DFT results

| Crystal | System | Method | Remark | s-projected atomic spin population (PAW sphere) [electrons] | Atomic p spin population (PAW sphere) [electrons] | d-orbital spin population in the atom's PAW sphere [electrons] |
|---|---|---|---|---|---|---|
| InGaZnO₄ (amorphous, low density, 5.24 g/cm³) | In atom (neighbours O at 2.02, 2.11, 2.11 and 2.19 Å; nearest metal Ga at 3.12 Å; 1.82 Å from the defect) at an O vacancy with one H 4.1 Å away (charge 0; as H on metal; the missing O was bonded to 2 In and 1 Zn; the metals nearest to the vacant site are In at 1.8 Å, In at 1.9 Å, Zn at 2.2 Å, Zn at 2.5 Å and In at 3.5 Å) | LAK on r²SCAN geometries | a learned potential made the glass; this form is never the stable one in HSE06 | 0.017 | 0.036 | 0.011 |